Compound & Symmetry & Case & Theory & Remark & Substitutional energy [eV] \\
\hline
GaAl$_3$As$_4$ & No. 1 & substitutional Si on the Ga site, sublattice concentration 1/4 & PBE+D3(BJ) & doubtful: it includes the strain energy of another functional's geometry & 1.5 \\